We ran DFT-PBE on In4P3Sb [I-42m, #121] (remark: doubtful: the gap is so narrow that the bands may be inverted) and found that its hole effective mass mh* harmonically averaged over directions is 0.064 m0.
When Hf2ZrSnO8 [Immm, #71] is calculated with DFT-PBE, the hole effective mass mh* harmonically averaged over directions is 1.924 m0 and the mixing energy relative to HfSnO4 and HfZrO4 in the Cmmm structure is 15.76 meV/atom.
We ran LAK on Al4GeO8 [C2/m] and found that its hole effective mass mh* harmonically averaged over directions is 4.814 m0.
We ran GLLB-SC on Zn3SeTe2 [P3m1, #156] and found that its hole effective mass mh* harmonically averaged over directions is 0.227 m0.
We ran GLLB-SC on Bi2SbAsS4I4 [Pm, #6] (remark: doubtful) and found that its hole effective mass mh* harmonically averaged over directions is 0.774 m0.
When S [P3121] is calculated with PBE+D3(BJ), the hole effective mass mh* harmonically averaged over directions is 0.812 m0.
We ran DFT-PBE on WMoO6 [Pmc2_1, #26] and found that its hole effective mass mh* harmonically averaged over directions is 1.820 m0.
We ran DFT (LDA) on a two-dimensional structure of SnO (tin monoxide) [Pmn2_1, #31] (N = 3 layers) and found that its hole effective mass mh* harmonically averaged over directions is 2.038 m0.
We ran DFT-PBE on InAl5N6 [C2/m, #12] (remark: doubtful) and found that its hole effective mass mh* harmonically averaged over directions is 1.022 m0.
We ran DFT (LDA) on SnSSe [Cm, #8] and found that its hole effective mass mh* harmonically averaged over directions is 0.735 m0.
When NaLiCO3 (lithium sodium carbonate) [C2/m, #12] is calculated with DFT-PBE (remark: doubtful), the hole effective mass mh* harmonically averaged over directions is 2.480 m0.
We ran DFT-r2SCAN on cubic perovskite cesium strontium chloride (remark: doubtful) and found that its hole effective mass mh* harmonically averaged over directions is 2.160 m0.
When Al6As4SbP [Cm, #8] is calculated with WC, the hole effective mass mh* harmonically averaged over directions is 0.236 m0 and the mixing energy relative to Al3As2Sb and Al3As2P in the Imm2 structure is 8.900 meV/atom.
We ran DFT (LDA) on Sn2GeSSe5 [Cm, #8] (remark: doubtful: the gap is so narrow that the bands may be inverted) and found that its hole effective mass mh* harmonically averaged over directions is 0.747 m0.
We ran DFT-PBEsol on a two-dimensional structure of As3SbSe3Te3 and found that its hole effective mass mh* harmonically averaged over directions is 0.294 m0.
When a sheet of SnPtS4 is calculated with DFT-PBE, the hole effective mass mh* harmonically averaged over directions is 0.462 m0.